{"formula": "CoPtBr6", "sg": "#12", "case": "spins alternating (010) planes", "xc": "rVV10", "magnetization M [μ_B/atom]": 0.00}
{"formula": "VAu3", "sg": "#221", "case": "on the lattice of VRh3", "xc": "PBEsol+SOC", "magnetization M [μ_B/atom]": 0.83}
{"formula": "Ta12FeOs3", "sg": "#139", "xc": "BEEF-vdW", "magnetization M [μ_B/atom]": 0.04}
{"formula": "SrMnWO6", "sg": "#149", "xc": "PBEsol+SOC", "magnetization M [μ_B/atom]": 0.33}
{"formula": "Li3NpO4", "sg": "#69", "xc": "PBEsol+SOC", "magnetization M [μ_B/atom]": 0.21}
{"formula": "CoNi2Zn", "sg": "#123", "xc": "DFT (LDA)", "magnetization M [μ_B/atom]": 0.58}
{"formula": "PtCuF4", "sg": "#12", "case": "on the lattice of PtAgF4", "xc": "DFT-HSE06", "magnetization M [μ_B/atom]": 0.17}
{"formula": "cubic LaCoO3", "xc": "HLE17", "remark": "doubtful", "magnetization M [μ_B/atom]": 0.32, "observed": "LaCoO3 (perovskite, pseudocubic): saturation moment per atom 0.7 μB (10 K, per Co, at 25 kOe in plane; epitaxial film, tensile-strained on SrTiO3/Si(100), SQUID magnetometry)"}